Calculated properties

LC-ωPBE-D3(BJ)/SMD//B3LYP-D4 run on Si–O bond cleavage in Si(OH)3-OSiH3 (a cluster model of SiO2) by H3PO4 in aqueous solution, 1 further explicit water, etchant at 1 mol/L, associative path (remark: this method missed its lab check) finished: Gibbs energy of the product complex relative to the separated reactants (25 °C) = 29.4 kJ/mol
r2SCAN run on a-GaZnO (Ga:Zn = 2:1), O atom (bonded to 3 Ga and 1 Zn; 2.58 Å from the defect) at an O vacancy holding one H (charge +1; as H on metal; the missing O was bonded to 3 Ga; nearest metals Ga at 1.7 Å, Ga at 2.1 Å, Ga at 3.0 Å, Ga at 3.0 Å and Zn at 3.1 Å) (remark: such values missed their lab check; a learned potential made the glass; the sign means little, as η is near 1) finished: quadrupole coupling C_Q of ¹⁷O = -2.73 MHz, field-gradient asymmetry η = 0.99